DFT results

crystal & space group & case & method & remark & result \\
\hline
InGaZnO4 & P2/m & vacancy of Zn, Ga and Zn ordered in rows, charge +1, spin 1/2, about C1 symmetry, nucleus: Ga with 5 O at 1.86 to 2.07 Å, 2.88 Å from the atom with the most spin & HSE & the state is in doubt; the isotropic part lacks core polarization & isotropic hf interaction constant a of ⁶⁹Ga -30.9 MHz; b(⁶⁹Ga) (axial hf term, A∥ = a + 2b) 0.55 MHz \\
bare Co(0001) & - & Cl atom (bonded to 3 Co of the surface; one of 2 alike) of reacted AlCl3 (split into AlCl (on Co) and 2 × Cl (on Co)), coverage 1.19 per nm² & RPBE ΔSCF on r²SCAN+rVV10 geometries & its lab check passed, but had no case like this; other products may be lower & BE(Cl 2p3/2) relative to the Fermi edge with single-line experimental calibration 198.67 eV \\
Mg-Ti co-doped wurtzite AlN with 16.7% Mg and 16.7% Ti on the cation sites & - & (0001)-oriented film at -1% biaxial strain, single Al32Mg8Ti8N48 special quasirandom structure, monodomain & DFT-LDA & not checked against measurements & elastic constant C11 336 GPa; elastic constant C12 154 GPa; elastic constant C13 129 GPa; elastic constant C33 274 GPa; elastic constant C44 92 GPa \\
CH2NCHC adsorbed on Co/Si-terminated CoSi(100) & - & - & rev-vdW-DF2 & this method missed its lab check & ΔE_form with CH4, NH3 and H2 gases as the energy reference 4.03 eV \\